Computed values

1. rhombohedral ordered SnSe0.5S1.5 [R-3m], biaxial ε_∥ = +1.2%, (0001) plane: SCAN+rVV10 mean atomic volume 24.6 A^3/atom
2. hexagonal GaPtZr [P63/mmc], -0.75% strain applied along the [11-20] axis: PET-MAD-S 1.6 (machine-learned potential) (remark: without LO-TO splitting) highest-frequency Γ mode without LO–TO splitting 252 cm^-1